According to PBEsol on HSE06 geometries, S on O's site next to S on O's site in monoclinic HfO2 (P21/c) (charge +1, spin 1/2, on the O site with 3 Hf at a mean 2.08 Å and the O site with 3 Hf at a mean 2.08 Å, about C1 symmetry, nucleus: Hf with 6 O at 2.04 to 2.25 Å and 1 S at 2.55 Å, 5.09 Å from the atom with the most spin) (remark: this charge is never the stable one; the isotropic part lacks core polarization) has an isotropic hyperfine coupling constant of ¹⁷⁷Hf of 85.3 MHz and a ¹⁷⁷Hf dipolar HFC A$_{dip}$ (A∥ = A$_{iso}$ + 2A_dip) of 9.72 MHz.